Simulation summary

compound & system & functional & remark & result \\
\hline
the reaction MoF6* + B* → MoF5* + BF* on Mo(110) precovered with 23.2 B per nm² & 1.12 nm² cell & harmonic transition-state theory on rev-vdW-DF2 & this method missed its lab check on clean surfaces' barriers; a ligand has nearly left the adsorbed molecule; only an estimate, as no saddle converged & log10 of the backward rate constant in s⁻¹ (300 °C, per site at unit coverages) -3.3 \\
amorphous Hf2Si2O5N2 & reaction Si-N + H2O → Si-OH + H-N of one molecule with one Si-N bond, at one 1.7 Å bond picked as typical, with the attacked Si bonded to 2 O and 2 N, and the leaving N to 3 Si at angles of 122° and 123° to the bond & PBE0-D3(BJ) on r2SCAN+rVV10 geometries & the same calculation in r2SCAN+rVV10 missed its lab check on reaction energies; a learned potential made the glass; other bonds change too; the search is unsure in glasses with a metal; the attacked bond doesn't fully break & reaction energy (from the free gas and the empty glass, negative if favourable) 0.39 eV \\
gas-phase reaction InH2F → InH + HF & - & transition-state theory on PBE0-D3(BJ) & not checked against measurements & log10 of the high-pressure rate constant in s⁻¹ (200 °C) -5.3; log10 of the high-pressure rate constant in s⁻¹ (300 °C) -2.0; log10 of the high-pressure rate constant in s⁻¹ (400 °C) 0.3 \\
single gas-phase pair of neutral Ar and K atoms & lowest electronic state found, relative to the separate atoms & scalar-relativistic LDA & not checked against measurements & interaction energy (1.6 Å apart) 13.36 eV; interaction energy (1.8 Å apart) 6.714 eV; interaction energy (2 Å apart) 3.225 eV; interaction energy (2.2 Å apart) 1.481 eV; interaction energy (2.4 Å apart) 0.648 eV; interaction energy (2.6 Å apart) 0.266 eV \\